r2SCAN with semicore states run on amorphous InGaZnO4 of low density (4.75 g/cm³), O atom (bonded to 1 In, 1 Ga and 1 Zn at 1.84 to 2.00 Å), defect-free, quenched sample 7 (remark: such values missed their lab check; a learned potential made the glass) finished: NQCC C_Q for ¹⁷O = 5.07 MHz